Calculations on the reaction MoH2Cp2* → MoH2(Cp)* + (Cp)* on Si-terminated tetragonal MoSi2(112) precovered with 19.4 Mo per nm² (1.65 nm² cell) with harmonic transition-state theory on r2SCAN+rVV10//rev-vdW-DF2 (remark: the same calculation in rev-vdW-DF2 missed its lab check on clean surfaces' barriers; the surface itself rearranges; may be too fast, as any rise to the separated fragments isn't counted; DFT didn't follow the whole path) yield a log10 of the reactive uptake coefficient per gas-surface collision at T = 300 °C of 0.0.

Calculations on the reaction Al(CH3)3* → Al(CH3)2* + CH3* on Ru(0001) precovered with 2.5 acac per nm² (1.59 nm² cell, acac: acetylacetonate) with harmonic transition-state theory on RPBE//rev-vdW-DF2 (remark: the barrier may be too low, as DFT didn't follow the whole path; any barrier to entering the layer is left out; the saddle is mainly another motion than the bond's breaking; may be too fast, as any rise to the separated fragments isn't counted) yield a log10 of the reactive sticking probability at 300 °C, assuming no blocking by the layer of -8.8.

With harmonic transition-state theory on optB88-vdW//rev-vdW-DF2, we obtain for the bond-breaking step H₂O* → OH* + hydrogen adatom on molybdenum (110) with a preadsorbed CH₂CHCHCH₂ density of 1.8 nm⁻² (surface cell area 1.12 nm²) (remark: the same calculation in rev-vdW-DF2 missed its lab check on clean surfaces' barriers; the layer has a lower arrangement that the search missed; any barrier to entering the layer is left out) a log10 of the reactive sticking probability at 300 °C, assuming no blocking by the layer of -0.3.

With harmonic transition-state theory on optB88-vdW//rev-vdW-DF2, we obtain for the formation of CH₂CH₂OH* and H* from CH₃CH₂OH* on the Ir(111) slab with EtCp preadsorbed at a surface density of 1.9 nm⁻² (surface cell area 1.61 nm²) (remark: the same calculation in rev-vdW-DF2 missed its lab check on clean surfaces' barriers; any barrier to entering the layer is left out) a log10 of the reactive sticking probability at 300 °C, assuming no blocking by the layer of -5.8.

With harmonic transition-state theory on RPBE//rev-vdW-DF2, we obtain for the dissociation of adsorbed RhH(CO)₄ to adsorbed RhH(CO)₃ and CO on the Rh(111) surface with NH preadsorbed at a coverage of 6.0 nm⁻² (surface cell area 1.01 nm²) (remark: no saddle, as the path falls straight to the products; may be too fast, as any rise to the separated fragments isn't counted) a log10 of the reactive sticking probability at 300 °C, assuming no blocking by the layer of 0.0.

With harmonic transition-state theory on rev-vdW-DF2, we obtain for the decomposition of Co(CH₂CHCH₂)(CO)₃* to Co(CO)₃* + CH₂CHCH₂* on H-covered Co/Si-terminated CoSi(100) at 15.4 H/nm² (surface cell area 1.56 nm²) (remark: this method missed its lab check on clean surfaces' barriers; DFT didn't follow the whole path; may be too fast, as any rise to the separated fragments isn't counted) a log10 of the reactive sticking probability at 300 °C, assuming no blocking by the layer of -5.5.

Calculations on the reaction HI* → H* + I* on Ni-terminated δ-Ni2Si(100) (axes b < a < c) precovered with 6.7 I per nm² (surface cell area 1.05 nm²) with harmonic transition-state theory on optB88-vdW//rev-vdW-DF2 (remark: the same calculation in rev-vdW-DF2 missed its lab check on clean surfaces' barriers; the barrier may be too high, as the path starts above the reactants' lowest state; any barrier to entering the layer is left out; the saddle is mainly another motion than the bond's breaking) yield a log10 of the reactive sticking probability at 300 °C, assuming no blocking by the layer of -0.2.

With harmonic transition-state theory on rev-vdW-DF2, we obtain for the reaction Cu(hfac)(cod)* → Cu(CF3C(O)CC(CF3)O)(cod)* + H* on Al-terminated θ-CuAl2(001) precovered with 1.6 hfac per nm² (1.83 nm² cell, cod: 1,5-cyclooctadiene, hfac: hexafluoroacetylacetonate) (remark: this method missed its lab check on clean surfaces' barriers; the surface itself rearranges; the layer rearranges into a higher form than its reference, and a lower one may exist; may be too fast, as any rise to the separated fragments isn't counted) a log10 of the reactive sticking probability at 300 °C, assuming no blocking by the layer of -2.6.